DFT results

At the revTPSS level, PbHg2S2Se (Cmc21) (remark: doubtful: it includes the strain energy of another functional's geometry) shows an E_form of -0.17 eV/atom.
At the r²SCAN level, Ba2CoOsO6 (Fm-3m) (remark: not the ground state) shows a wavenumber of the lowest-lying optical phonon at the Brillouin zone centre (negative if imaginary) of 66.26 1/cm.
According to r2SCAN+SOC, Y3RuTl3Ge2 (P-62m) has an E_form of -0.52 eV/atom.
According to HSE06, Cd2Mn2SSe3 (P1) (+2.4% uniaxial strain along [001], other dimensions held) has a m_e* of 0.19 m_e.
At the HSE06 level, MgSc2SiO6 (P-6m2) shows a theoretical lowest direct band-gap energy E_dir of 3.683 eV.
According to PBEsol, W4Ni (I4/m) (-2% biaxial strain in the (001) plane) has a N(E) within ~0.2 eV of E_F of 0.810 states/eV per atom, a strain energy per atom of 11.08 meV/atom and an average in-plane normal stress (+ tensile, − compressive) of -5.723 GPa.
According to MS-B86bl, CoPt2Ni9 (P4/mmm) has a magnetization M of 0.74 Bohr magnetons per atom.
According to HSEsol, Sr3Au2Sn3Pb (P-1) (P1 order with 0% unlike pairs) has a theoretical band gap of 0.00 eV.
At the HSE06 level, FeCuC5N6O (I4mm) (-0.8% biaxial strain in the (110) plane) shows a theoretical band gap of 3.92 eV.
According to PBEsol, Ba2IrO4 (I4/mmm) (-1% biaxial strain in the (001) plane) has a N(E) within ~0.2 eV of E_F of 0.503 states/eV per atom, a strain energy per atom of 3.026 meV/atom and an average in-plane normal stress (+ tensile, − compressive) of -3.318 GPa.
According to MACE-MPA-0 (machine-learned potential), Na2AgAsSeS3 (Cm) has a Voigt–Reuss–Hill shear modulus of 9.12 GPa, a Young's modulus (Voigt–Reuss–Hill average) of 24.13 GPa, a Poisson's ratio (Hill) of 0.323, a longitudinal wave speed c_L in a polycrystal of 3.234 km/s, a transverse sound velocity v_t of the polycrystalline aggregate of 1.654 km/s and a Debye temperature (elastic) of 188.3 K.
At the optB88-vdW level, Au4CuIn5 (P3m1) (remark: doubtful: it includes the strain energy of another functional's geometry) shows an E_form of 0.07 eV/atom.
According to HSE06, CsRb2Au3Sb2 (R-3m) has a density ρ of 6.678 g cm⁻³, an average nearest-neighbour interatomic distance of 3.093 Å, a lattice parameter a of 6.663 Å, a lattice constant c of 22.08 Å and an average Rb-site bond length (14 nearest neighbors) of 3.892 Å.
According to PET-OMat-S (machine-learned potential), HfPd8 (I4/mmm) has a Voigt–Reuss–Hill shear modulus of 56.28 GPa, a Young's modulus (Voigt–Reuss–Hill average) of 151.4 GPa, a c11 of 261.1 GPa, a c12 of 86.26 GPa, a c13 of 142.4 GPa and a c33 of 198.4 GPa.
According to MACE-MPA-0 (machine-learned potential), RbKS5 (Cm) has an E_form of -0.60 eV/atom.
According to r²SCAN, PbZnS2 (P4/mmm) (on the lattice of PbZnSe2) has a N(E) within ~0.2 eV of E_F of 0.180 states/eV per atom and a Fermi velocity averaged over the Fermi surface of 6.476 10⁵ m/s.